We ran DFT-r2SCAN on tetragonal Co2CuTi3 (P4/mmm, no. 123) (+1.5% biaxial strain in the (001) plane) and found that its softest optical mode frequency at q = 0 (negative if unstable) is 113.8 1/cm.